Simulation summary

| Compound | Case | Functional | Result |
|---|---|---|---|
| ScCl₂(H₂O)-OSc(OH)₂(H₂O) (Sc₂O₃ cluster model) + F⁻ at TS1 of aqueous Sc-O bond cleavage | 3 further explicit waters, etchant at 1 mol/L, a path on which the metal first binds the new group; at this point: Sc-F forms | ωB97M-V/SMD//B3LYP-D4 | Wiberg bond index of the Sc–O bond to the leaving group 0.53; charge of the central Sc in Knizia's intrinsic atomic orbital scheme 1.16 e; IAO partial charge of the leaving oxygen atom -0.84 e; Wiberg bond order of the Sc–F bond being formed 0.10 |
| first TS of the aqueous Sc(OH)F(H₂O)-OSc(OH)₂(H₂O) + HCl reaction (Sc-O bond breaking, cluster model of Sc₂O₃) | 3 further explicit waters, etchant at 1 mol/L, its parts already together, a path on which the metal first binds the new group; at this point: Sc-Cl forms | ωB97M-V/SMD//B3LYP-D4 | Wiberg bond index of the Sc–O bond to the leaving group 0.43; Wiberg bond order of the Sc–Cl bond being formed 0.19 |
| transition state 2 of the ScF₂(H₂O)-OSc(OH)₂(H₂O) + HF₂⁻ reaction in aqueous solution (Sc–O scission, cluster model of Sc₂O₃) | 3 further explicit waters, etchant at 1 mol/L, a path on which the metal first binds the new group; at this point: Sc-F forms | ωB97M-V/SMD//B3LYP-D4 | Wiberg bond index of the Sc–O bond to the leaving group 0.43; charge of the central Sc in Knizia's intrinsic atomic orbital scheme 1.46 e; IAO partial charge of the leaving oxygen atom -0.84 e; Wiberg bond order of the Sc–F bond being formed 0.05 |
| INT2 for Sc–O cleavage by H₃PO₄ in the Sc₂O₃ cluster model ScCl₂(H₂O)-OSc(OH)₂(H₂O) in aqueous solution | 3 further explicit waters, etchant at 1 mol/L, a path on which the metal first binds the new group; at this point: with the bond whole and a new group other than water on the metal | ωB97M-V/SMD//B3LYP-D4 | Wiberg bond index of the Sc–O bond to the leaving group 0.21; charge of the central Sc in Knizia's intrinsic atomic orbital scheme 1.14 e; IAO partial charge of the leaving oxygen atom -0.70 e |
| first intermediate in the aqueous cleavage of the Sc-O bond of Sc(OH)2(H2O)-OSi(OH)3 (a cluster model of a silicate of Sc) by HF2⁻ | 3 further explicit waters, etchant at 1 mol/L, a path on which the metal first binds the new group; at this point: with the bond whole and a new group other than water on the metal | ωB97M-V/SMD//B3LYP-D4 | Wiberg bond index of the Sc–O bond to the leaving group 0.49; charge of the central Sc in Knizia's intrinsic atomic orbital scheme 1.37 e; IAO partial charge of the leaving oxygen atom -1.03 e; Wiberg bond order of the new Sc–F bond 0.61 |
| second intermediate in the aqueous cleavage of the Sc-O bond of Sc(OH)2(H2O)-OSi(OH)3 (a cluster model of a silicate of Sc) by HF with H3O⁺ | 3 further explicit waters, etchant at 1 mol/L, its parts already together, a path on which the metal first binds the new group; at this point: with the bond whole and a new group other than water on the metal | ωB97M-V/SMD//B3LYP-D4 | Wiberg bond index of the Sc–O bond to the leaving group 0.25; charge of the central Sc in Knizia's intrinsic atomic orbital scheme 1.43 e; IAO partial charge of the leaving oxygen atom -0.87 e; Wiberg bond order of the new Sc–F bond 0.70 |